We ran r2SCAN+rVV10 on Rb2MgSiS4 (Fddd, orthorhombic) and found that its calculated energy gap is 3.93 eV.
When CrCl2F (Immm, orthorhombic) is calculated with r2SCAN+U fit to orders, Monte Carlo, the T_N from exchange constants fitted to spin-configuration energies is 28 K.
When MgSe (P63/mmc, hexagonal) is calculated with r2SCAN+rVV10, the total magnetic moment per atom is 0.00 μ_B/atom.
When LaGdF6 (P-6m2, hexagonal) is calculated with HSE06, the formation energy per atom is -4.25 eV per atom.
We ran r2SCAN on NbCo3Rh6 (C2/m, monoclinic) and found that its largest atom-resolved magnetic moment is 2.24 μ_B, its μ_0M is 0.76 T, its magnitude of the spin polarization at the Fermi level is 25 % and its energy of the lowest non-ferromagnetic order relative to the ferromagnetic state is 7 meV per magnetic atom.
When Ba2MgCl6 (P21/c, monoclinic) is calculated with r2SCAN+rVV10, the density is 3.44 g cm⁻³, the formation energy ΔE_cp relative to the most competing phases is 6 meV atom⁻¹ and the cohesive energy (E_coh) is 4.33 eV per atom.
We ran r2SCAN+rVV10 on Li2MnCl4 (Cmmm, orthorhombic) and found that its density is 2.60 g cm⁻³, its formation energy ΔE_cp relative to the most competing phases is 0 meV atom⁻¹ and its cohesive energy (E_coh) is 3.64 eV per atom.
When Rb3LaI6 (R3, rhombohedral) is calculated with r2SCAN, the total magnetic moment per atom is 0.00 μ_B/atom.